{"formula": "polar Pca2_1 Hf₀.₅Zr₀.₅O₂(001) slab between the (110) faces of two tungsten electrodes shorted together", "case": "8 cation planes thick, ordered alloy, bcc W strained to fit the film, abrupt single-domain model, polarization counted from cubic fluorite, with 1/2 O removed for each outermost cation at its top interface, polarized away from the top interface", "xc": "RPBE on r2SCAN+rVV10 geometries", "remark": "not checked against measurements; includes any change in the interface's reconstruction", "energy change from the stoichiometric interface (relative to O2 at 0 K, uncorrected) [eV per O removed]": 3.59}
{"formula": "polar Pca2_1 Hf₀.₅Zr₀.₅O₂(001) slab between the (110) faces of two molybdenum electrodes shorted together", "case": "8 cation planes thick, ordered alloy, bcc Mo strained to fit the film, abrupt single-domain model, polarization counted from cubic fluorite, with 1/2 O removed for each outermost cation at its top interface, polarized toward the top interface", "xc": "RPBE on r2SCAN+rVV10 geometries", "remark": "not checked against measurements; includes any change in the interface's reconstruction", "energy change from the stoichiometric interface (relative to O2 at 0 K, uncorrected) [eV per O removed]": 4.01}
{"formula": "FE Hf₀.₅Zr₀.₅O₂(001) (Pca2_1) between Si-terminated CoSi₂(001) plates with no voltage across them", "case": "8 cation planes thick, ordered alloy, fluorite-type CoSi2 strained to fit the film, abrupt single-domain model, polarization counted from cubic fluorite, with 1 O removed for each outermost cation at its top interface, polarized toward the top interface", "xc": "RPBE on r2SCAN+rVV10 geometries", "remark": "not checked against measurements; the electrode is strained by up to 5.1%; includes any change in the interface's reconstruction", "energy change from the stoichiometric interface (relative to O2 at 0 K, uncorrected) [eV per O removed]": 3.86}
{"formula": "a shorted capacitor of polar (Pca21) Hf0.5Zr0.5O2 (111) between Ru(0001) electrodes", "case": "6 cation planes thick, ordered alloy, hcp Ru strained to fit the film, abrupt single-domain model, polarization counted from cubic fluorite, with 1/2 O removed for each outermost cation at its top interface, polarized away from the top interface", "xc": "r2SCAN+rVV10", "remark": "not checked against measurements; includes any change in the interface's reconstruction", "energy change from the stoichiometric interface (relative to O2 at 0 K, uncorrected) [eV per O removed]": 4.06}
{"formula": "orthorhombic (Pca2_1) Hf₀.₅Zr₀.₅O₂(001) ferroelectric capacitor with Ti-terminated TiN(111) electrodes at zero bias", "case": "8 cation planes thick, ordered alloy, rock-salt TiN strained to fit the film, abrupt single-domain model, polarization counted from cubic fluorite, with 1 O removed for each outermost cation at its top interface, polarized toward the top interface", "xc": "PBEsol on r2SCAN+rVV10 geometries", "remark": "not checked against measurements; an energy is sensitive to spin; the reference film became distorted at an interface; includes any change in the interface's reconstruction", "energy change from the stoichiometric interface (relative to O2 at 0 K, uncorrected) [eV per O removed]": 5.38}